DFT results

| Compound | Space group | Method | Vacuum work function [eV] |
|---|---|---|---|
| B4 Nb1 Y1 (10-14) surface | P6/mmm | r²SCAN | 3.65 |
| B1 Mo2 (211) surface | I4/m | r²SCAN | 4.68 |
| Ca2 Cu3 Mg2 Zn12 (01-12) surface | R-3m | r²SCAN | 3.69 |
| B1 Dy2 Lu1 Pb1 (101) surface | P4/mmm | r²SCAN | 2.43 |
| Pd3 Pt1 Zn4 (116) surface | I4/mmm | r²SCAN | 4.57 |
| Co1 Fe1 Pt1 (110) surface | I4mm | r²SCAN | 4.87 |
| Nb5 Se4 (110) surface | I4/m | r²SCAN | 3.73 |
| Al4 Ge2 Pt1 Sr1 (001) surface | P4/mmm | r²SCAN | 2.47 |